Simulation summary

Within PBEsol, NiNbO₄ (Immm) (constrained to the FeNbO₄ lattice) is found to have a N(E) within ~0.4 eV of EF of 0.457 states/eV per atom and a largest local magnetic moment (spin contribution) of 0.631 μ_B.